Computed values

α-cristobalite SiO$_2$(101) surface with 4.9 single silanol groups per nm², band of the O-H stretch of weakly hydrogen-bonded OH bonded to Si (the higher in wavenumber of 2 such; one mode per cell) at the reacting site before the step In-O-H* + HfCl4 → In-O-HfCl3* + HCl (earlier: InMe3 binds at O-H and loses Me as CH4, then H2O replaces the grafted group's Me with OH, releasing CH4 (twice)), slab model with a cell area of 1.6 nm² by DFT (PBEsol) => avg. bond length (stretching bonds) 0.979 Å
aminated monoclinic HfO2(001), with 3.8 bridging NH2 and 3.8 bridging OH per nm², band of the Mo-O stretch of O bonded to Mo (one mode per cell) at the reacting site after the step N-H* + MoO2Cl2 → N-MoO2Cl* + HCl, 1.1 nm² cell by rev-vdW-DF2 (remark: the product may have lower forms) => avg. bond length (stretching bonds) 1.691 Å
pristine Mo(110) slab, band of the C-H stretch of CH3 bonded to three Mo (the 2nd highest in wavenumber of 3 such; one mode per cell) at the reacting site after the step InMe3 → InMe2* + Me*, slab model with a cell area of 1.1 nm² by DFT (PBEsol) (remark: the product may have lower forms) => avg. bond length (stretching bonds) 1.135 Å
amorphous InGaZnO4 with 6.9 OH per nm², band of the symmetric C-H stretch of CH2 bonded to C and O (3 modes per cell) at the reacting site after the step O-H* + Si(OEt)4 → O-Si(OEt)3* + EtOH, 1.2 nm² cell by DFT (PBEsol) (remark: one small patch, and a learned potential made the glass; the product may have lower forms) => avg. bond length (stretching bonds) 1.106 Å